formula & symmetry & case & functional & remark & result \\
\hline
zinc blende InAs & - & In-site C (C_{In}), charge +1, no free-carrier scattering, 1e20 defects/cm³ & PBEsol (partly with r2SCAN force constants) + T-matrix and Boltzmann transport & the same calculation in r2SCAN missed its lab check on dopants that give free carriers; from a small supercell, whose images affect the defect strongly; the host's gap nearly or wholly closes in this functional & lattice thermal conductivity κL at 300 K in the mass-only approximation for defect scattering 16.3 W/m-K \\
GaInZnO4 & R3m & Ga-site B (B_{Ga}), ordered model, charge +2, B relaxed off the site, no free-carrier scattering, 1e20 defects/cm³, averaged over directions & r2SCAN + T-matrix and Boltzmann transport & this method missed its lab check on dopants that give free carriers; the real, disordered material conducts heat much less well & lattice thermal conductivity κL at 300 K in the mass-only approximation for defect scattering 24.0 W/m-K \\
bixbyite In2O3 & - & In-site Mg (Mg_{In}), C2-symmetric In site, charge -1, no free-carrier scattering, 1e20 defects/cm³ & PBEsol (partly with r2SCAN force constants) + T-matrix and Boltzmann transport & the same calculation in r2SCAN missed its lab check on dopants that give free carriers; the defect's scattering is probably a little low & lattice thermal conductivity κL at 300 K including only the force-constant perturbation of the defect 12.4 W/m-K \\
ZB InP & - & In-site Au (Au_{In}), charge -2, no free-carrier scattering, 1e20 defects/cm³ & r2SCAN + T-matrix and Boltzmann transport & this method missed its lab check on dopants that give free carriers; the defect's scattering is probably a little low & 300 K lattice thermal conductivity with phonon MFPs boundary-limited to 20 nm 3.58 W/m-K; 300 K lattice thermal conductivity with phonon MFPs boundary-limited to 100 nm 7.45 W/m-K; 300 K lattice thermal conductivity with phonon MFPs boundary-limited to 1000 nm 13.3 W/m-K \\
3C-SiC & F-43m & C-site Co (Co_{C}), charge +1, Co relaxed off the site, like an interstitial beside a vacancy, no free-carrier scattering, 1e20 defects/cm³ & HSE06 (partly with r2SCAN force constants) + T-matrix and Boltzmann transport & the same calculation in r2SCAN missed its lab check on dopants that give free carriers; may not be converged in the phonon mesh; from a small supercell, whose images affect the defect strongly; rough, as a distortion around the defect is nearly unstable & lattice thermal conductivity κL at 300 K in the mass-only approximation for defect scattering 277 W/m-K \\
zinc blende BP & - & B-site Y (Y_{B}), neutral, Y relaxed off the site & PBEsol (partly with r2SCAN force constants) + T-matrix and Boltzmann transport & the same calculation in r2SCAN missed its lab check; may not be converged in the phonon mesh; from a small supercell, whose images affect the defect strongly & κ_lat(300 K) at a defect concentration of 1×10¹⁷ cm⁻³ 490 W/m-K; κL at 300 K with 1 × 10¹⁸ defects/cm³ 451 W/m-K; kL (300 K, defect conc. 1e19 cm⁻³) 299 W/m-K; lattice thermal conductivity at 300 K for a defect concentration of 1 × 10²⁰ cm⁻³ 107 W/m-K \\
diamond (C) & - & interstitial Fe (Fe_{i}), charge -2, no free-carrier scattering, 1e20 defects/cm³ & PBEsol (partly with r2SCAN force constants) + T-matrix and Boltzmann transport & the same calculation in r2SCAN missed its lab check on dopants that give free carriers; from a small supercell, whose images affect the defect strongly & LTC at 300 K with the defect modelled as massless and altering only the interatomic force constants 593 W/m-K \\
wurtzite ZnO & P63mc & Sb on Zn's site, charge +1, no free-carrier scattering, 1e20 defects/cm³, averaged over directions & r2SCAN + T-matrix and Boltzmann transport & this method missed its lab check on dopants that give free carriers; the defect's scattering is probably a little low & lattice thermal conductivity κL at 300 K including only the force-constant perturbation of the defect 22.9 W/m-K \\
diamond cubic Si & Fd-3m & substitutional Nb (Nb_{Si}), charge -1, 2 unpaired electrons, no free-carrier scattering, 1e20 defects/cm³ & r2SCAN + T-matrix and Boltzmann transport & this method missed its lab check on dopants that give free carriers; leaves out scattering by the defect's spin or reorientation & lattice thermal conductivity κL at 300 K in the mass-only approximation for defect scattering 88.9 W/m-K; lattice thermal conductivity κL at 300 K including only the force-constant perturbation of the defect 91.8 W/m-K \\
wurtzite AlN & P63mc & Bi on Al's site, charge +2, no free-carrier scattering, 1e20 defects/cm³, averaged over directions & HSE06 (partly with r2SCAN force constants) + T-matrix and Boltzmann transport & the same calculation in r2SCAN missed its lab check on dopants that give free carriers; the defect's scattering is probably a little low; from a small supercell, whose images affect the defect strongly & lattice thermal conductivity κL at 300 K including only the force-constant perturbation of the defect 225 W/m-K \\
zinc blende GaP & - & Ga-site As (As_{Ga}), charge +2, no free-carrier scattering, 1e20 defects/cm³ & HSE06 (partly with r2SCAN force constants) + T-matrix and Boltzmann transport & the same calculation in r2SCAN missed its lab check on dopants that give free carriers; the defect's scattering is probably a little low & 300 K lattice thermal conductivity with phonon MFPs boundary-limited to 20 nm 7.28 W/m-K; 300 K lattice thermal conductivity with phonon MFPs boundary-limited to 100 nm 18.6 W/m-K; 300 K lattice thermal conductivity with phonon MFPs boundary-limited to 1000 nm 47.5 W/m-K \\
diamond-cubic Ge & - & interstitial As (As_{i}), charge -1, no free-carrier scattering, 1e20 defects/cm³ & PBEsol (partly with r2SCAN force constants) + T-matrix and Boltzmann transport & the same calculation in r2SCAN missed its lab check on dopants that give free carriers; from a small supercell, whose images affect the defect strongly; the host's gap nearly or wholly closes in this functional & 300 K lattice thermal conductivity with phonon MFPs boundary-limited to 20 nm 5.00 W/m-K; 300 K lattice thermal conductivity with phonon MFPs boundary-limited to 100 nm 8.32 W/m-K; 300 K lattice thermal conductivity with phonon MFPs boundary-limited to 1000 nm 12.8 W/m-K \\